Calculations on In for Si in the film (site 1, with 3 Ti and 3 Si as neighbours) at a contact of amorphous Ti0.50Si0.50 on Si, wide sample 5 with a tunnelling model on HSE06 (VASP, unrelaxed) yield a log10 of the specific contact resistivity in Ω·cm² of -8.60.
Calculations on the boron impurity occupying silicon site 1 in plane 3, surrounded by 4 Si, at an amorphous Ti0.50Si0.50 contact on silicon (sample 19) with a tunnelling model on r2SCAN (our DFT code, unrelaxed) yield a log10 of the specific contact resistivity in Ω·cm² of -9.29.
With a tunnelling model on r2SCAN (VASP, relaxed, k points: 3, spin orbit: False), we obtain for Sb for Si in plane 5 (site 1, with 3 Ge and 1 Si as neighbours) at a contact of amorphous Ti0.50(Si,Ge)0.50 on Si0.5Ge0.5, wide sample 3 a log10 of the specific contact resistivity in Ω·cm² of -9.32.
With a tunnelling model on r2SCAN (VASP, relaxed, force limit: 0.01), we obtain for Ga-doped a-Ti0.33(Si,Ge)0.67/Si0.5Ge0.5 contact sample 3 (dopant on Si site 1, plane 1, coordination: 1 Ge + 3 Si) a log10 of the specific contact resistivity in Ω·cm² of -9.20.